{"compound": "GeO₄Ra₂(100)", "space_group": "I4/mmm, tetragonal", "system": "thickness t = 10.1 Å", "method": "hybrid DFT (HSE06)", "ionization potential [eV]": 3.97}
{"compound": "Ag₂₅Ge₂", "space_group": "R-3m, rhombohedral", "system": "dopants far apart", "method": "OFR2", "remark": "doubtful: it includes the strain energy of another functional's geometry", "interaction energy of the pair (negative for attraction) [eV]": -0.004}
{"compound": "15R-ZnS", "space_group": "R3m", "system": "(11-20) surface, 3.8 Å film", "lab value": "ZnS (phase not stated): ionisation energy = 7.5 eV (photothreshold)", "method": "DFT (PBEsol)", "ionization potential [eV]": 6.14}
{"compound": "AlAu₅Zn₄(110)", "space_group": "P4/mmm, tetragonal", "system": "thickness t = 4.5 Å", "method": "HISS", "work function [eV]": 4.72}